The (110) surface plane of bismuth gallium oxide (Bi3Ga5O12) (Ia-3d, #230) was studied in r²SCAN, where its surface energy equals 1.28 J/m². The (100) surface of Rb16MgHg7F32 (Pmmm) was studied in r²SCAN, where its surface energy equals 0.25 J/m².